Simulation summary

crystal; space group; case; method; remark; result
NaZnF3; Pnma; -3% biaxial strain in the (001) plane; r2SCAN; doubtful; hole conductivity effective mass (directional harmonic mean) 1.777 m0
WMoSe4; Pmmn; -1.5% uniaxial strain along [001]; GFN1-xTB (tight binding); -; "ΔE vs. the undeformed cell 2.042 meV atom⁻¹; axial stress under uniaxial loading (tensile positive) -2.310 GPa"
Ge3Si5; Amm2; +4.5% biaxial strain in the (001) plane; CHGNet 0.3.0 (machine-learned potential); -; volume per atom 22.1 Å^3/atom
molybdenum mononitride; P6₃/mmc; +1.6% biaxial strain in the (0001) plane, other dimensions held; PET-OMat-S (machine-learned potential); -; "ΔE vs. the undeformed cell 12.63 meV atom⁻¹; direction-averaged in-plane stress σip (positive for tension) 12.06 GPa"